Simulation summary

Zn2SeTe (space group P3m1, #156), +1% uniaxial strain parallel to [0001] | PBE | mean transverse strain: -0.215 %
tetragonal CrB (space group I41/amd), -1% uniaxial strain along [100] | PBEsol (remark: doubtful) | mean transverse strain: 0.235 %
GaAl2As3 (space group P3m1, #156), -0.8% uniaxial strain parallel to [1-100] | PBEsol | mean transverse strain: 0.202 %
Sr2TiNbO6 (space group P4/mmm, #123), +1.6% uniaxial strain parallel to [001] | PBEsol | mean transverse strain: -0.301 %